Calculated properties

Within DSH, BeMnS₂ in I4̄2d is found to have a photon energy at which the absorption coefficient reaches 10 μm⁻¹ of 5.202 eV, a reflectance (589 nm) of 14.26 %, an index of refraction at 589 nm of 2.213, a k (589 nm) of 0.000, an index of refraction at 193 nm of 2.210 and a k (193 nm) of 0.772.
Within evGW0@r²SCAN, AuCl3 in P21/c (+2.25% biaxial strain in the (001) plane, other dimensions held) is found to have a photon energy at which the absorption coefficient reaches 10 μm⁻¹ of 4.056 eV, a reflectance (589 nm) of 11.74 %, an index of refraction at 589 nm of 2.042, a k (589 nm) of 0.000, an index of refraction at 193 nm of 2.460 and a k (193 nm) of 1.475.
Within PBE0, Mg₆Cd₂Zn₄Te₃S₉ in Pm is found to have a photon energy at which the absorption coefficient reaches 10 μm⁻¹ of 4.429 eV, a reflectance (589 nm) of 15.92 %, an index of refraction at 589 nm of 2.328, a k (589 nm) of 0.001, an index of refraction at 193 nm of 3.123 and a k (193 nm) of 1.386.
AlSn₂TaO₆ in Fm3̄m (with the lattice vectors of ScSn₂TaO₆) was studied in HSE06, where its photon energy at which the absorption coefficient reaches 10 μm⁻¹ equals 3.442 eV, its reflectance (589 nm) equals 20.34 %, its index of refraction at 589 nm equals 2.643, its index of refraction at 193 nm equals 1.891 and its k (193 nm) equals 2.522.